Calculated properties

## c-Si, silicon–indium defect pair (Si_{i}–In_{Si}), minimum-energy configuration at every charge state
HSE06 results
remark: a charge isn't stable at this strain
transition level above the valence band top at -2% biaxial strain in the (001) plane in the most favourable orientation (+1/0): 0.947 eV
transition level above the valence band top at +2% biaxial strain in the (001) plane in the most favourable orientation (+1/0): 0.906 eV
transition level above the valence band top at +1% strain under uniaxial stress along [110] in the most favourable orientation (+1/0): 1.068 eV